We ran rev-vdW-DF2 on Zn(C2H5)2* → Zn(C2H5)* + C2H5* on Mo(110) precovered with 5.3 Br atoms/nm² (cell cross-section 1.12 nm^2) (remark: the layer rearranges into a higher form than its reference, and a lower one may exist) and found that its zinc-carbon distance in the activated complex (bond being broken) is 2.42 angstrom, its transition-state imaginary-mode wavenumber with immobile slab atoms, sign dropped is 91 cm^-1, its total net Bader charge of the adsorbed species in the TS geometry is -0.33 e and its ZPE correction to the forward barrier is -0.02 eV.